According to MACE-MPA-0 (machine-learned potential), ordered CdPbSe0.5Te1.5 (space group Amm2, #38) has a minimum optical phonon frequency ω_min at the Γ point (imaginary modes negative) of 18.44 1/cm.
According to r2SCAN, Mn13Sn3 (space group Pm-3m, #221) (remark: doubtful: the cell isn't fully relaxed) has a cell volume per atom of 14.7 Å3/atom.